Calculated properties

a single In atom adsorbed at the B step edge (triangular microfacet) of Ag(111) was studied in RPBE (remark: the same calculation in r2SCAN+rVV10 missed its lab check on metal adatoms), where its adsorption energy at the step foot, relative to the free atom (negative = bound) equals -2.199 eV.
Within PBEsol, an isolated Rh adatom at the A-type step (square microfacet) of Au(111) (remark: the same calculation in r2SCAN+rVV10 missed its lab check on metal adatoms; the adatom is metastable, as it's lower once it enters or rearranges the surface) is found to have an adsorption energy at the step foot, relative to the free atom (negative = bound) of -4.978 eV.
Within PBEsol, Re/Re(0001), single adatom at a B-type step (remark: the same calculation in r2SCAN+rVV10 missed its lab check on metal adatoms) is found to have an adsorption energy at the step foot, relative to the free atom (negative = bound) of -7.897 eV.
a single Au adatom at an A step (with a square microfacet) of Zr(0001) was studied in r2SCAN+rVV10 (remark: this method missed its lab check on metal adatoms; the slab's magnetism may be an artefact), where its adsorption energy at the step foot, relative to the free atom (negative = bound) equals -5.256 eV.
Within PBEsol, an Pd adatom at a close-packed step edge on Pd(100) (remark: the same calculation in r2SCAN+rVV10 missed its lab check on metal adatoms) is found to have an adsorption energy at the step foot, relative to the free atom (negative = bound) of -4.095 eV.
a Ni monomer at a close-packed step on Nb(110) was studied in r2SCAN+rVV10 (remark: this method missed its lab check on metal adatoms; the program warned about an electronic state; the slab's magnetism may be an artefact), where its adsorption energy at the step foot, relative to the free atom (negative = bound) equals -5.032 eV.
a single Ta adatom at a close-packed step of fcc Co(100) was studied in r2SCAN+rVV10 (remark: this method missed its lab check on metal adatoms; the adatom is metastable, as it's lower once it enters or rearranges the surface), where its adsorption energy at the step foot, relative to the free atom (negative = bound) equals -7.071 eV.
an isolated Ir adatom at the A-type step (square microfacet) of Ni(111) was studied in RPBE (remark: the same calculation in r2SCAN+rVV10 missed its lab check on metal adatoms), where its adsorption energy at the step foot, relative to the free atom (negative = bound) equals -5.662 eV.
Within r2SCAN+rVV10, a single Hf adatom at an A step (with a square microfacet) of Os(0001) (remark: this method missed its lab check on metal adatoms) is found to have an adsorption energy at the step foot, relative to the free atom (negative = bound) of -8.963 eV.
Within RPBE, a single In adatom at a close-packed step of Rh(100) (remark: the same calculation in r2SCAN+rVV10 missed its lab check on metal adatoms) is found to have an adsorption energy at the step foot, relative to the free atom (negative = bound) of -3.629 eV.
Within RPBE, a Nb monomer at a close-packed step on Ta(110) (remark: the same calculation in r2SCAN+rVV10 missed its lab check on metal adatoms) is found to have an adsorption energy at the step foot, relative to the free atom (negative = bound) of -6.387 eV.
a single Sn adatom at an A step (with a square microfacet) of Ir(111) was studied in PBEsol (remark: the same calculation in r2SCAN+rVV10 missed its lab check on metal adatoms), where its adsorption energy at the step foot, relative to the free atom (negative = bound) equals -6.182 eV.